DFT results

Calculations on the Mg–Mg complex (Mg_Si–Mg_Si) in 4H-SiC (on the hexagonal site of Si and the quasi-cubic site of Si, net spin 2 μB at charge 0 and 3 μB at charge -1, in a metastable form at charge 0) with DD-r2SCAN (remark: may be a broken-symmetry spin state; the spin is unsure) yield a mass-weighted displacement ΔQ between the charge states (0/-1) of 0.77 amu^½ Å and a largest displacement of an atom between the charge states (0/-1) of 0.07 Å.
With r2SCAN, we obtain for the B–Si complex (B_Si–Si_N) in beta-Si3N4 (on the N site with 3 Si neighbours at a mean 1.73 Å, net spin 1 μB at charge +1 and 0 μB at charge 0) (remark: the same atoms are lower as another defect) a mass-weighted displacement ΔQ between the charge states (+1/0) of 1.06 amu^½ Å and a largest displacement of an atom between the charge states (+1/0) of 0.17 Å.
With r2SCAN, we obtain for In-site Mn (Mn_In) in InP (net spin 4 μB at charge 0 and 5 μB at charge -1) (remark: depends on the cell's size) a mass-weighted displacement ΔQ between the charge states (0/-1) of 1.38 amu^½ Å and a largest displacement of an atom between the charge states (0/-1) of 0.05 Å.
With HSE06, we obtain for O interstitial near the o-HfO2(100)/a-SiO2 interface (0.1 Å into the orthorhombic HfO2 from interface 1, bonded to 1 Hf + 1 O at charge +1, bonded to 1 Hf + 1 Si at charge -2) (remark: one site in one model; a metastable level; this method missed its lab check; includes rebonding) a mass-weighted displacement ΔQ between the charge states (0/-1) of 14.2 amu^½ Å.
Calculations on the Ag–vacancy complex (Ag_Zn–V_O) in ZnO (net spin 1 μB at charge +2 and 0 μB at charge +1) with HSE06 yield a mass-weighted displacement ΔQ between the charge states (+2/+1) of 7.36 amu^½ Å and a largest displacement of an atom between the charge states (+2/+1) of 0.64 Å.
With DD-r2SCAN, we obtain for Ga-site W (W_Ga) in GaAs (net spin 2 μB at charge +1 and 1 μB at charge 0) (remark: the spin is unsure) a mass-weighted displacement ΔQ between the charge states (+1/0) of 1.08 amu^½ Å and a largest displacement of an atom between the charge states (+1/0) of 0.04 Å.
With HSE06, we obtain for a vacant Si site near the interface of SiO2 on 4H-SiC(1-100) (1.9 Å into the 4H-SiC from interface 1, at a site bonded to 4 C) (remark: one site in one model; the defect moves or rebonds away from this site; a broken-symmetry spin state; this method missed its lab check; includes rebonding) a mass-weighted displacement ΔQ between the charge states (0/-2) of 10.2 amu^½ Å.
Calculations on Al-site Mo (Mo_Al) in alpha-Al2O3 [R-3c, No. 167] (net spin 1 μB at charge -2 and 0 μB at charge -3) with r2SCAN (remark: one charge would lose its carrier to a band) yield a mass-weighted displacement ΔQ between the charge states (-2/-3) of 1.10 amu^½ Å and a largest displacement of an atom between the charge states (-2/-3) of 0.08 Å.
Calculations on Ga on Ge's site next to S on Ge's site in diamond-cubic Ge [Fd-3m] (net spin 1 μB at charge 0 and 0 μB at charge -1) with HSE06 (remark: it has rearranged away from the named sites) yield a mass-weighted displacement ΔQ between the charge states (0/-1) of 6.60 amu^½ Å and a largest displacement of an atom between the charge states (0/-1) of 0.81 Å.
Calculations on In-site Ag (Ag_In) in bixbyite In2O3 (on the In site with 6 O neighbours at a mean 2.19 Å, net spin 0 μB at charge 0 and 1 μB at charge -1) with DD-r2SCAN yield a mass-weighted displacement ΔQ between the charge states (0/-1) of 2.03 amu^½ Å and a largest displacement of an atom between the charge states (0/-1) of 0.20 Å.
With HSE06+D3(BJ), we obtain for interstitial O near the interface of amorphous HfO2 on monolayer WS2 (3.7 Å into the amorphous HfO2 from interface 2, bonded to 2 Hf at charge 0, bonded to 4 Hf at charge -2) (remark: one site in one model; a metastable level; the defect moves or rebonds away from this site; its depth differs with its charge; this method missed its lab check; includes rebonding) a mass-weighted displacement ΔQ between the charge states (0/-1) of 22.7 amu^½ Å.
Calculations on a vacancy of Sc in cubic Sc2O3 [Ia-3] (on the Sc site with 6 O neighbours at a mean 2.12 Å, net spin 1 μB at charge -2 and 0 μB at charge -3) with HSE06 (remark: one charge is never the lowest (negative U)) yield a mass-weighted displacement ΔQ between the charge states (-2/-3) of 1.91 amu^½ Å and a largest displacement of an atom between the charge states (-2/-3) of 0.16 Å.
Calculations on interstitial oxygen near the interface between amorphous HfO2 and monolayer MoS2 (3.7 Å into the amorphous HfO2 from interface 2, bonded to 1 Hf + 1 O at charge +1, bonded to 3 Hf at charge -2) with HSE06+D3(BJ) (remark: one site in one model; a metastable level; not converged with the cell's size; its depth differs with its charge; this method missed its lab check; includes rebonding) yield a mass-weighted displacement ΔQ between the charge states (-1/-2) of 14.9 amu^½ Å.
With HSE06, we obtain for a near-interface V_Ga for SiO2 on polar-face Al0.25Ga0.75N (3.9 Å into the Al0.25Ga0.75N from interface 2, the N face, (000-1), of Al0.25Ga0.75N against SiO2, at a site bonded to 4 N) (remark: one site in one model; the defect moves or rebonds away from this site; this method missed its lab check; includes rebonding) a mass-weighted displacement ΔQ between the charge states (+2/0) of 11.5 amu^½ Å.
Calculations on the Sb vacancy (V_Sb) in GaSb (net spin 1 μB at charge 0 and 0 μB at charge -1) with HSE06 (remark: one charge is never the lowest (negative U); the same atoms are lower as another defect) yield a mass-weighted displacement ΔQ between the charge states (0/-1) of 18.00 amu^½ Å and a largest displacement of an atom between the charge states (0/-1) of 1.11 Å.
With HSE06, we obtain for O-vacancy defect near the interface between Al2SiO5 and GaN(0001) (4.8 Å into the amorphous Al2SiO5 from interface 2, the N face, (000-1), of GaN against Al2SiO5, at a site bonded to 3 Al) (remark: one site in one model; one charge is only metastable; the glass itself may hold the carrier; includes a wider rearrangement of the stack; not converged with the cell's size; a lower structure may be missing; this method missed its lab check; includes rebonding) a mass-weighted displacement ΔQ between the charge states (+2/0) of 19.2 amu^½ Å.
With DD-r2SCAN, we obtain for P on Si's site next to a vacancy of Si in zinc-blende SiGe [F-43m] (an ordered alloy, net spin 2 μB at charge -1 and 1 μB at charge -2) (remark: the same atoms are lower as another defect; the spin is unsure) a mass-weighted displacement ΔQ between the charge states (-1/-2) of 3.31 amu^½ Å and a largest displacement of an atom between the charge states (-1/-2) of 0.20 Å.
With DD-r2SCAN, we obtain for Zr-site Mg (Mg_Zr) in monoclinic ZrO2 [P2_1/c, No. 14] (net spin 1 μB at charge -1 and 0 μB at charge -2) (remark: one charge is never the lowest (negative U)) a mass-weighted displacement ΔQ between the charge states (-1/-2) of 2.56 amu^½ Å and a largest displacement of an atom between the charge states (-1/-2) of 0.18 Å.
Calculations on P on Al's site in wurtzite AlN [P63mc] (net spin 0 μB at charge +2 and 1 μB at charge +1) with DD-r2SCAN (remark: one charge is never the lowest (negative U)) yield a mass-weighted displacement ΔQ between the charge states (+2/+1) of 1.94 amu^½ Å and a largest displacement of an atom between the charge states (+2/+1) of 0.25 Å.
Calculations on extra O atom at an interstitial site near the amorphous HfO2/amorphous In3GaZn2O8 interface (5.1 Å into the amorphous HfO2 from interface 1, bonded to 3 Hf + 1 O at charge +2, bonded to 3 Hf at charge -2) with HSE06 (remark: one site in one model; one charge is only metastable; the glass itself may hold the carrier; the defect moves or rebonds away from this site; a charge may be bound only by the small cell; this method missed its lab check; includes rebonding) yield a mass-weighted displacement ΔQ between the charge states (+2/+1) of 5.9 amu^½ Å.
With DD-r2SCAN, we obtain for the In–Te complex (In_Si–Te_Si) in Si (net spin 0 μB at charge +1 and 1 μB at charge 0) (remark: depends on the cell's size) a mass-weighted displacement ΔQ between the charge states (+1/0) of 1.39 amu^½ Å and a largest displacement of an atom between the charge states (+1/0) of 0.08 Å.
With HSE06, we obtain for the B interstitial (B_i) in alpha-quartz SiO2 (net spin 0 μB at charge +3 and 1 μB at charge +2) (remark: one charge is never the lowest (negative U); an unsure charge correction) a mass-weighted displacement ΔQ between the charge states (+3/+2) of 5.11 amu^½ Å and a largest displacement of an atom between the charge states (+3/+2) of 0.82 Å.
With HSE06, we obtain for a near-interfacial O_i defect in the SiO2-on-Si(001) structure (model #2) (5.7 Å into the amorphous SiO2 from interface 2, bonded to 1 O + 1 Si at charge 0, bonded to 2 Si at charge -2) (remark: one site in one model; a metastable level; this method missed its lab check; includes rebonding) a mass-weighted displacement ΔQ between the charge states (-1/-2) of 12.8 amu^½ Å.
Calculations on C on O's site next to interstitial H in HfZrO4 [Pc] (on the O site with 2 Hf + 2 Zr neighbours at a mean 2.19 Å, net spin 1 μB at charge -2 and 0 μB at charge -3, in a metastable form at charge -2) with r2SCAN (remark: one charge is never the lowest (negative U)) yield a mass-weighted displacement ΔQ between the charge states (-2/-3) of 2.32 amu^½ Å and a largest displacement of an atom between the charge states (-2/-3) of 0.11 Å.